Simulation summary

Within rev-vdW-DF2, ordered ZnSn0.5Si0.5O3 (R3, no. 146) (remark: doubtful: it includes the strain energy of another functional's geometry) is found to have an enthalpy of formation of -1.97 eV/atom.
α-nickel(II) sulfide was studied in RPA@r2SCAN (remark: doubtful: it includes the strain energy of another functional's geometry), where its enthalpy of formation equals -0.36 eV/atom. In the lab, it shows a formation enthalpy of -92.8 kJ/mol (NiAs type, 298 K).
InZnSc2 (Fm-3m, no. 225) (at the lattice parameters of Sc2ZnAl) was studied in SOGGA, where its calculated E_g equals 0.00 eV.
Within RPA@r2SCAN, B5N4P (I-4, no. 82) is found to have an enthalpy of formation of -0.78 eV/atom.
Within HSE, ZnSi (Pnma, no. 62) is found to have a D(E) averaged from about 0.4 eV below to about 0.4 eV above E_F of 0.203 states/eV per atom.
AuRb3Cl2 (Immm, no. 71) was studied in GGA-PBEsol, where its transverse elastic wave velocity in the polycrystal equals 1.346 km/s and its elastic-constant Debye temperature T_D equals 134.3 K.
Within RPA@r2SCAN, tin sesquisulfide (Sn2S3) (C2/m, no. 12) is found to have an enthalpy of formation of -0.49 eV/atom. As measured, Sn2S3 (Pnma) has a formation enthalpy of -63 kcal/mol (298 K).
tin diselenide (SnSe2) (I-42d, no. 122) was studied in r2SCAN+rVV10, where its calculated E_g equals 1.49 eV. When SnSe2 (P-3m1) is measured, the band gap is 1.02 eV.